SrInMoF6 [P-31c, trigonal] | r2SCAN+U | band gap pressure coefficient -371 meV/GPa | calculated volumetric deformation potential of the energy gap 4.68 eV | logarithmic volume derivative of the magnetic moment 0.01 | bulk modulus (K) 12.6 GPa